{"compound": "tetragonal CoBe2", "space_group": "I4/mmm, tetragonal", "method": "r²SCAN", "G-modulus [GPa]": 125, "modulus of elasticity in tension [GPa]": 304}